DFT results

When Mg₃Y₂Sc in P4/mmm is calculated with MACE-MPA-0 (machine-learned potential), the second-order elastic constant C44 is 43.15 GPa and the Poisson's ratio νH in the Hill approximation is 0.243. When BaMg₄Ga₂Sn in P4/mmm is calculated with PET-OMAD-S (machine-learned potential), the second-order elastic constant C44 is 32.39 GPa, the Poisson's ratio νH in the Hill approximation is 0.227, the polycrystalline P-wave velocity is 4.277 km s⁻¹, the transverse acoustic velocity vT in polycrystalline form is 2.541 km s⁻¹ and the elastic Debye temperature θD is 285.6 K. When ScIn₂AlN₄ in R-3m is calculated with PET-MAD-S 1.6 (machine-learned potential), the second-order elastic constant C44 is 108.3 GPa, the Poisson's ratio νH in the Hill approximation is 0.266, the polycrystalline P-wave velocity is 7.477 km s⁻¹, the transverse acoustic velocity vT in polycrystalline form is 4.219 km s⁻¹ and the elastic Debye temperature θD is 625.6 K. We ran PET-OMat-S (machine-learned potential) on Zr2Sn in I4/mmm and found that its second-order elastic constant C44 is 74.78 GPa and its Poisson's ratio νH in the Hill approximation is 0.304. We ran PET-MAD-S 1.6 (machine-learned potential) on NbMoRhAl in P4mm (remark: doubtful: the cell is unstable against strain in DFT) and found that its second-order elastic constant C44 is 61.73 GPa, its Poisson's ratio νH in the Hill approximation is 0.335, its polycrystalline P-wave velocity is 5.723 km s⁻¹, its transverse acoustic velocity vT in polycrystalline form is 2.852 km s⁻¹ and its elastic Debye temperature θD is 382.3 K. We ran PBEsol on RbCsMgBrCl₃ in I4mm and found that its second-order elastic constant C44 is 4.68 GPa, its ω_max(Γ) of the simulation cell is 257.7 cm^-1, its RbCsMgCl₄–RbCsMgBr₄ mixing energy (I4mm endmembers as reference) is -8.800 meV/atom, its Poisson's ratio νH in the Hill approximation is 0.291, its polycrystalline P-wave velocity is 3.026 km s⁻¹ and its transverse acoustic velocity vT in polycrystalline form is 1.643 km s⁻¹. We ran PET-OMAD-S+D3(BJ) (machine-learned potential) on In3Ga2Al2As7 in R3m and found that its second-order elastic constant C44 is 24.92 GPa, its Poisson's ratio νH in the Hill approximation is 0.303, its empirically predicted hardness HV is 4.401 GPa, its polycrystalline P-wave velocity is 4.459 km s⁻¹, its transverse acoustic velocity vT in polycrystalline form is 2.371 km s⁻¹ and its elastic Debye temperature θD is 272.3 K. When BaNbNO2 in P4mm is calculated with PET-OMAD-S (machine-learned potential), the second-order elastic constant C44 is 85.99 GPa, the Poisson's ratio νH in the Hill approximation is 0.230, the polycrystalline P-wave velocity is 5.832 km s⁻¹, the transverse acoustic velocity vT in polycrystalline form is 3.455 km s⁻¹ and the elastic Debye temperature θD is 470.9 K. When AgCu₂AsTe₄ in I-42m is calculated with HSE06, the second-order elastic constant C44 is 28.38 GPa, the Poisson's ratio νH in the Hill approximation is 0.316, the polycrystalline P-wave velocity is 3.552 km s⁻¹, the transverse acoustic velocity vT in polycrystalline form is 1.841 km s⁻¹ and the elastic Debye temperature θD is 201.6 K. We ran PET-OMat-S (machine-learned potential) on Hf₂IrCo₃ in R-3m and found that its second-order elastic constant C44 is 88.30 GPa, its Poisson's ratio νH in the Hill approximation is 0.306, its polycrystalline P-wave velocity is 4.637 km s⁻¹, its transverse acoustic velocity vT in polycrystalline form is 2.452 km s⁻¹ and its elastic Debye temperature θD is 335.6 K. When Sr₃Sc₂Au₂O₅Se₂ in I4/mmm is calculated with MACE-MPA-0 (machine-learned potential), the second-order elastic constant C44 is 23.26 GPa, the Poisson's ratio νH in the Hill approximation is 0.329, the polycrystalline P-wave velocity is 4.414 km s⁻¹, the transverse acoustic velocity vT in polycrystalline form is 2.228 km s⁻¹ and the elastic Debye temperature θD is 288.3 K. When Hf₄CO₃ in P4/mmm is calculated with MACE-MPA-0 (machine-learned potential), the second-order elastic constant C44 is 76.56 GPa, the Poisson's ratio νH in the Hill approximation is 0.329, the polycrystalline P-wave velocity is 5.063 km s⁻¹, the transverse acoustic velocity vT in polycrystalline form is 2.556 km s⁻¹ and the elastic Debye temperature θD is 374.3 K. When Tl₂AgIrCl₆ in P-3m1 is calculated with PET-OMat-S (machine-learned potential), the second-order elastic constant C44 is 1.23 GPa, the Poisson's ratio νH in the Hill approximation is 0.346, the polycrystalline P-wave velocity is 1.686 km s⁻¹, the transverse acoustic velocity vT in polycrystalline form is 0.819 km s⁻¹ and the elastic Debye temperature θD is 88.06 K. We ran MACE-MPA-0 (machine-learned potential) on Sc2NiTl in P4/mmm and found that its second-order elastic constant C44 is 38.72 GPa, its Poisson's ratio νH in the Hill approximation is 0.300, its polycrystalline P-wave velocity is 4.067 km s⁻¹, its transverse acoustic velocity vT in polycrystalline form is 2.174 km s⁻¹ and its elastic Debye temperature θD is 267.7 K. When BaPbTe₂ in R-3m is calculated with PET-OMAD-S (machine-learned potential), the second-order elastic constant C44 is 30.40 GPa, the Poisson's ratio νH in the Hill approximation is 0.287, the polycrystalline P-wave velocity is 2.947 km s⁻¹, the transverse acoustic velocity vT in polycrystalline form is 1.611 km s⁻¹ and the elastic Debye temperature θD is 159.4 K. We ran PET-OMat-S (machine-learned potential) on CdHg3ZnTe5 in R3m and found that its second-order elastic constant C44 is 13.43 GPa, its Poisson's ratio νH in the Hill approximation is 0.303, its polycrystalline P-wave velocity is 2.835 km s⁻¹, its transverse acoustic velocity vT in polycrystalline form is 1.507 km s⁻¹ and its elastic Debye temperature θD is 152.8 K. When CrZrCN in R3m is calculated with PET-OMat-S (machine-learned potential) (remark: not the ground state), the second-order elastic constant C44 is 136.5 GPa, the Poisson's ratio νH in the Hill approximation is 0.257, the polycrystalline P-wave velocity is 7.935 km s⁻¹, the transverse acoustic velocity vT in polycrystalline form is 4.537 km s⁻¹ and the elastic Debye temperature θD is 679.5 K. We ran PET-OMAD-S (machine-learned potential) on MgCd₃Hg₂S₆ in P3m1 and found that its second-order elastic constant C44 is 13.40 GPa, its Poisson's ratio νH in the Hill approximation is 0.381, its polycrystalline P-wave velocity is 3.842 km s⁻¹, its transverse acoustic velocity vT in polycrystalline form is 1.687 km s⁻¹ and its elastic Debye temperature θD is 195.1 K. When SeP₂O₆F₂ in P-3 is calculated with SevenNet-l3i5+D3(BJ) (machine-learned potential), the second-order elastic constant C44 is 18.73 GPa and the Poisson's ratio νH in the Hill approximation is 0.208. We ran MACE-MPA-0 (machine-learned potential) on Na₂HfTeO₆ in R-3 and found that its second-order elastic constant C44 is 53.42 GPa, its Poisson's ratio νH in the Hill approximation is 0.272, its polycrystalline P-wave velocity is 5.965 km s⁻¹, its transverse acoustic velocity vT in polycrystalline form is 3.339 km s⁻¹ and its elastic Debye temperature θD is 479.9 K. When ScPdAs in F-43m is calculated with PBEsol, the second-order elastic constant C44 is 60.37 GPa, the Poisson's ratio νH in the Hill approximation is 0.338, the polycrystalline P-wave velocity is 5.142 km s⁻¹, the transverse acoustic velocity vT in polycrystalline form is 2.542 km s⁻¹ and the elastic Debye temperature θD is 321.1 K. When KIF2 in P63/mmc is calculated with PBEsol+D3(BJ), the second-order elastic constant C44 is -4.80 GPa. We ran PET-OMat-S (machine-learned potential) on Al₆PAs₄Sb in P3m1 and found that its second-order elastic constant C44 is 31.16 GPa, its Poisson's ratio νH in the Hill approximation is 0.263, its empirically predicted hardness HV is 5.505 GPa, its polycrystalline P-wave velocity is 5.672 km s⁻¹, its transverse acoustic velocity vT in polycrystalline form is 3.215 km s⁻¹ and its elastic Debye temperature θD is 368.5 K. When BeHg3S4 in P-43m is calculated with PBEsol, the second-order elastic constant C44 is 32.29 GPa, the Poisson's ratio νH in the Hill approximation is 0.348, the polycrystalline P-wave velocity is 3.757 km s⁻¹, the transverse acoustic velocity vT in polycrystalline form is 1.812 km s⁻¹ and the elastic Debye temperature θD is 216.7 K.